Formula	System	Theory	Remark	Removal energy of the most easily removed site found, with surface species providing any ligands [eV]
initially unpassivated aluminum (110) surface with iodine adsorbed to an areal density of 6.7 atoms/nm²	removal of one surface atom as AlI3(g), 0.90 nm² surface cell	RPBE//r²SCAN+rVV10	not checked against measurements; an upper bound	-0.13
initially bare ZrN(100), after adsorbing 4.8 S per nm²	removal of one surface atom as Zr(g), 0.84 nm² cell	rev-vdW-DF2//r²SCAN+rVV10	not checked against measurements; a rebuilt layer, which a real surface needn't reach; an upper bound	9.22
GaAs(110) surface carrying 3.0 adsorbed chlorine atoms per nm², with no adsorbates beforehand	removal of one surface atom as GaCl(g), 1.35 nm² surface cell	RPBE//r²SCAN+rVV10	not checked against measurements; a rebuilt layer, which a real surface needn't reach; an upper bound	1.35
initially bare Pd(111), after adsorbing 5.1 F per nm²	removal of one surface atom as PdF2(g), 0.79 nm² cell	r²SCAN+rVV10	not checked against measurements; an upper bound; its electronic state is in doubt; r2SCAN+rVV10's magnetism here may be an artefact	4.67
initially bare Cu2O(111), after replacing 7.3 O per nm² by 2 Cl each	removal of one surface atom as CuCl(g), 1.24 nm² cell	RPBE//r²SCAN+rVV10	not checked against measurements; a rebuilt layer, which a real surface needn't reach; an upper bound	1.44
4H-SiC(000-1):H (1 ML H on the top C layer) after substitution of 9.2 H nm⁻² by I	removal of one surface atom as CI4(g), 0.98 nm² surface cell	RPBE//r²SCAN+rVV10	not checked against measurements; an upper bound; on the hexagonally stacked one of this polytype's two terraces; this coverage is unstable against its neighbours, or a lower structure was missed	-3.11
Si(111):H with one H on every top-layer Si atom, after uptake of 3.5 HCl per nm²	removal of one surface atom as SiCl4(g), 1.15 nm² surface cell	r²SCAN+rVV10	not checked against measurements; a rebuilt layer, which a real surface needn't reach; an upper bound	4.71
initially bare hexagonal La2O3(0001), after adsorbing 11.6 HCl per nm²	removal of one surface atom as LaCl3(g), 1.20 nm² cell	rev-vdW-DF2//r²SCAN+rVV10	not checked against measurements; a rebuilt layer, which a real surface needn't reach; an upper bound	4.17
Si0.5Ge0.5(100) with the buckled-dimer p(2×2) reconstruction, originally bare, with an adsorbed Cl density of 4.9 atoms nm⁻²	removal of one surface atom as GeCl4(g), 1.23 nm² surface cell	RPBE//r²SCAN+rVV10	not checked against measurements; an upper bound; one random arrangement of the alloy	5.10
F/H-terminated GaN(10-10) (F on every top Ga, H on every top N) with 4.1 HF nm⁻² adsorbed	removal of one surface atom as NH3(g), 0.99 nm² surface cell	RPBE//r²SCAN+rVV10	not checked against measurements; a rebuilt layer, which a real surface needn't reach; an upper bound	2.41
NH2/NH3-terminated AlN(0001) (3:1, one ligand on every top Al) after HCl adsorption at 8.0 nm⁻²	removal of one surface atom as NH3(g), 1.00 nm² surface cell	rev-vdW-DF2//r²SCAN+rVV10	not checked against measurements; an upper bound; the polar slab has an unscreened field	1.56
rearranged form of hydroxylated tetragonal SrTiO3(001), SrO-ended, with OH that bridge two Sr and lattice OH, after adsorbing 0.8 HF per nm²	removal of one surface atom as H2O(g), 1.21 nm² cell	r²SCAN+rVV10	not checked against measurements; a rebuilt layer, which a real surface needn't reach; an upper bound	0.97
formerly bare c-TaN(100) after exchanging 5.2 N per nm² for Cl at 3 Cl per N	removal of one surface atom as Ta(g), 0.77 nm² surface cell	RPBE//r²SCAN+rVV10	not checked against measurements; a rebuilt layer, which a real surface needn't reach; an upper bound; r2SCAN+rVV10's magnetism here may be an artefact; the slab may be too thin; the starting surface has a lower form	8.47
α-quartz SiO2(10-10) with 7.6 vicinal silanols per nm², after adsorbing 3.1 HCl per nm²	removal of one surface atom as H2O(g), 1.31 nm² surface cell	HSE06//r²SCAN+rVV10	not checked against measurements; an upper bound	0.80
initially bare anatase TiO2(001), after adsorbing 10.9 HBr per nm²	removal of one surface atom as H2O(g), 1.28 nm² cell	HSE06//r²SCAN+rVV10	not checked against measurements; a lower structure may exist; a rebuilt layer, which a real surface needn't reach; an upper bound; the starting surface has a lower form	0.45
initially bare monoclinic HfO2(-111), after adsorbing 10.7 HBr per nm²	removal of one surface atom as HfBr4(g), 1.31 nm² cell	RPBE//r²SCAN+rVV10	not checked against measurements; a rebuilt layer, which a real surface needn't reach; an upper bound	0.09
Ge(100)-(2×1), with one H on each dimer atom, after replacing 6.3 H per nm² by F	removal of one surface atom as GeF4(g), 1.28 nm² cell	r²SCAN+rVV10	not checked against measurements; an upper bound	3.77
InP(110) surface carrying 10.9 adsorbed chlorine atoms per nm², with no adsorbates beforehand	removal of one surface atom as InCl(g), 1.47 nm² surface cell	RPBE//r²SCAN+rVV10	not checked against measurements; a rebuilt layer, which a real surface needn't reach; an upper bound	0.77
initially bare Au(111), after adsorbing 13.7 Cl per nm²	removal of one surface atom as AuCl(g), 0.87 nm² cell	r²SCAN+rVV10	not checked against measurements; a rebuilt layer, which a real surface needn't reach; an upper bound	3.14
initially bare W(110), after adsorbing 4.7 S per nm²	removal of one surface atom as W(g), 0.85 nm² cell	rev-vdW-DF2//r²SCAN+rVV10	not checked against measurements; an upper bound	9.75
NbN(100) surface carrying 10.3 adsorbed hydrogen atoms per nm², with no adsorbates beforehand	removal of one surface atom as NbH(g), 0.78 nm² surface cell	rev-vdW-DF2//r²SCAN+rVV10	not checked against measurements; a rebuilt layer, which a real surface needn't reach; an upper bound	8.41
initially unpassivated tantalum (110) surface with chlorine adsorbed to an areal density of 3.3 atoms/nm²	removal of one surface atom as TaCl3(g), 0.92 nm² surface cell	rev-vdW-DF2//r²SCAN+rVV10	not checked against measurements; an upper bound	9.24
bare Co(0001)	removal of one surface atom as Co(g), 0.63 nm² cell	r²SCAN+rVV10	not checked against measurements; an upper bound	6.23